{"formula": "orthorhombic Ni₂YZn", "sg": "No. 51", "xc": "DFT (r2SCAN)", "DOS within ~0.2 eV of EF [states/eV per atom]": 0.673}
{"formula": "orthorhombic CoNbPtRu", "sg": "No. 47", "case": "-1.5% biaxial strain in the (001) plane", "xc": "hybrid DFT (HSE06)", "calculated bandgap [eV]": 0.00}
{"formula": "rhombohedral Ga", "sg": "No. 166", "xc": "hybrid DFT (HSE06)", "DOS within ~0.4 eV of EF [states/eV per atom]": 0.171}
{"formula": "YScTl2Se4", "sg": "P-1", "case": "P-1 order", "xc": "PET-MAD-S 1.6 (machine-learned potential)", "enthalpy of formation [eV per atom]": -1.56}
{"formula": "monoclinic Al₂S₂Se₃", "sg": "No. 8", "xc": "HSE06+D3(BJ)", "calculated direct band gap [eV]": 2.203}
{"formula": "rhombohedral Al₂As₄Ga₅P₃", "sg": "No. 160", "xc": "DFT (r2SCAN)", "mass per unit volume [g/cm^3]": 4.347, "average nearest-neighbor distance [Å]": 2.398, "unit-cell parameter a [Å]": 3.945, "unit-cell edge length c [Å]": 67.62, "average distance from the P site to its 4 nearest neighbors [Å]": 2.390}
{"formula": "orthorhombic In₂O₃", "sg": "No. 36", "case": "+1.5% biaxial strain in the (001) plane", "lab value": "unstrained In2O3 (Ia-3): band gap 2.7 eV (300 K, indirect)", "xc": "evGW0@r2SCAN", "calculated bandgap [eV]": 2.85}
{"formula": "tetragonal AlMg₆Sn", "sg": "No. 123", "xc": "OFR2", "DOS within ~0.2 eV of EF [states/eV per atom]": 0.412}
{"formula": "monoclinic Ta₅W₂", "sg": "No. 12", "case": "-1.5% biaxial strain in the (001) plane", "xc": "DFT (r2SCAN)", "calculated bandgap [eV]": 0.00}
{"formula": "trigonal HgMg₇S₆Se₂", "sg": "No. 156", "xc": "SevenNet-l3i5 (machine-learned potential)", "compression modulus [GPa]": 52}
{"formula": "TlNiAlF6", "sg": "P312", "case": "+1.2% biaxial strain in the (0001) plane", "xc": "hybrid DFT (HSE06)", "perpendicular strain ε⊥ along the (0001) normal [%]": -1.188}
{"formula": "triclinic AlGaSSeTe", "sg": "No. 1", "case": "-1.5% biaxial strain in the (100) plane", "xc": "B3PW91", "calculated direct band gap [eV]": 3.190, "50th-percentile optical transition energy [eV]": 6.431}
{"formula": "monoclinic ferrocene (C₁₀H₁₀Fe)", "case": "at 1 GPa", "xc": "HSE06+D3", "calculated bandgap [eV]": 4.84}
{"formula": "Hg3ZnSe4", "sg": "Amm2", "case": "+1.5% biaxial strain in the (100) plane", "xc": "Stillinger-Weber (force field)", "ΔE vs. the undeformed cell [meV/atom]": 3.365, "average in-plane stress (σxx + σyy)/2 (tensile > 0) [GPa]": 1.339}
{"formula": "monoclinic Ge₃SiZr₂", "sg": "No. 5", "xc": "DFT (r2SCAN)", "mass per unit volume [g/cm^3]": 6.702, "average nearest-neighbor distance [Å]": 2.711, "unit-cell parameter a [Å]": 5.225, "b lattice parameter [Å]": 8.921, "unit-cell edge length c [Å]": 5.250, "cell angle beta (conventional cell) [°]": 119.8}
{"formula": "cubic Na₃P", "sg": "No. 221", "xc": "WC", "C44 [GPa]": 2.43, "Hill-averaged Poisson ratio": 0.298, "speed of sound (longitudinal, polycrystalline) [km s⁻¹]": 4.731, "transverse sound velocity vt of the polycrystalline aggregate [km s⁻¹]": 2.540, "Debye temperature from elastic constants [K]": 244.6}